## ZnY2GeN4 in I-42m
PET-OMat-S (machine-learned potential) results
shear modulus (Hill average): 29.51 GPa
Young's modulus (Hill average): 81.40 GPa
elastic constant C11: 152.5 GPa
elastic constant C12: 91.41 GPa
elastic constant C13: 98.17 GPa
elastic constant C33: 131.8 GPa

## AuCu5P in P4/mmm
PET-OMat-S (machine-learned potential) results
shear modulus (Hill average): 31.90 GPa
Young's modulus (Hill average): 88.25 GPa
elastic constant C11: 166.1 GPa
elastic constant C12: 97.78 GPa
elastic constant C13: 110.9 GPa
elastic constant C33: 162.0 GPa

## TaPd7 in C2/m
GFN1-xTB (tight binding) results
shear modulus (Hill average): 47.27 GPa
Young's modulus (Hill average): 129.4 GPa
Poisson's ratio (Hill average): 0.368
longitudinal speed of sound in a polycrystal: 4.226 km/s
transverse speed of sound in a polycrystal: 1.930 km/s
elastic Debye temperature: 261.8 K

## C16H22Br6F2P2Sn in P-1
rVV10 results
shear modulus (Hill average): 2.92 GPa
Young's modulus (Hill average): 7.99 GPa
Poisson's ratio (Hill average): 0.371

## MgTiRh4Zn2 in I-4m2
PET-OMat-S (machine-learned potential) results
shear modulus (Hill average): 71.83 GPa
Young's modulus (Hill average): 187.7 GPa
highest zone-centre vibration of the computed cell: 335.6 cm⁻¹
energy relative to the P4/mmm order with 100% unlike pairs: 9.443 meV/atom
Poisson's ratio (Hill average): 0.307
longitudinal speed of sound in a polycrystal: 5.367 km/s

## HfNb3Pt4Si4 in Pm
PET-OMat-S (machine-learned potential) results
shear modulus (Hill average): 88.90 GPa
Young's modulus (Hill average): 233.5 GPa
Poisson's ratio (Hill average): 0.313
longitudinal speed of sound in a polycrystal: 5.225 km/s
transverse speed of sound in a polycrystal: 2.724 km/s
elastic Debye temperature: 363.2 K

## Ni7AuAl4 in Pm
MACE-MPA-0 (machine-learned potential) results
shear modulus (Hill average): 59.37 GPa
Young's modulus (Hill average): 159.2 GPa
Poisson's ratio (Hill average): 0.340
longitudinal speed of sound in a polycrystal: 5.493 km/s
transverse speed of sound in a polycrystal: 2.703 km/s
elastic Debye temperature: 392.6 K

## NO2 in P-1, at 4.5 GPa
PET-OMat-S+D3(BJ) (machine-learned potential) results
shear modulus (Hill average): 11.59 GPa
Young's modulus (Hill average): 31.36 GPa
Poisson's ratio (Hill average): 0.353

## ordered TaCoSi0.5Ge0.5 in Pm
MACE-MPA-0 (machine-learned potential) results
shear modulus (Hill average): 44.93 GPa
Young's modulus (Hill average): 121.0 GPa
Poisson's ratio (Hill average): 0.346
longitudinal speed of sound in a polycrystal: 4.152 km/s
transverse speed of sound in a polycrystal: 2.015 km/s
elastic Debye temperature: 276.3 K

## CaPAsO6 in P312
SevenNet-0 (machine-learned potential) results
shear modulus (Hill average): 68.61 GPa
Young's modulus (Hill average): 174.2 GPa
elastic constant C11: 305.0 GPa
elastic constant C12: 112.5 GPa
elastic constant C13: 55.44 GPa
elastic constant C33: 158.2 GPa

## FeAuSb4 in P2/m
PET-OMat-S (machine-learned potential) results
shear modulus (Hill average): 31.01 GPa
Young's modulus (Hill average): 80.91 GPa
Poisson's ratio (Hill average): 0.305
longitudinal speed of sound in a polycrystal: 3.571 km/s
transverse speed of sound in a polycrystal: 1.893 km/s
elastic Debye temperature: 219.4 K

## YAuGa in C2/m
SevenNet-0 (machine-learned potential) results
shear modulus (Hill average): 16.93 GPa
Young's modulus (Hill average): 47.53 GPa
Poisson's ratio (Hill average): 0.404
longitudinal speed of sound in a polycrystal: 3.363 km/s
transverse speed of sound in a polycrystal: 1.349 km/s
elastic Debye temperature: 164.4 K

## CuHg2TlSe4 in Cm
PET-OMAD-S (machine-learned potential) results
shear modulus (Hill average): 15.61 GPa
Young's modulus (Hill average): 42.47 GPa
Poisson's ratio (Hill average): 0.360
longitudinal speed of sound in a polycrystal: 3.062 km/s
transverse speed of sound in a polycrystal: 1.431 km/s
elastic Debye temperature: 160.2 K

## Cs3Cl2Br in P-6m2
PBEsol results
shear modulus (Hill average): 5.69 GPa
Young's modulus (Hill average): 15.00 GPa
elastic constant C11: 17.89 GPa
elastic constant C12: 11.03 GPa
elastic constant C13: 9.82 GPa

## Li3PdGa2Al3 in P-62m
PET-MAD-S 1.6 (machine-learned potential) results
shear modulus (Hill average): 43.29 GPa
Young's modulus (Hill average): 106.1 GPa
elastic constant C11: 145.4 GPa
elastic constant C12: 38.97 GPa
elastic constant C13: 32.93 GPa
elastic constant C33: 93.53 GPa

## FePd2Ni6 in C2/m
EAM (force field) results
shear modulus (Hill average): 56.06 GPa
Young's modulus (Hill average): 149.6 GPa
Poisson's ratio (Hill average): 0.335
longitudinal speed of sound in a polycrystal: 4.856 km/s
transverse speed of sound in a polycrystal: 2.421 km/s
elastic Debye temperature: 353.5 K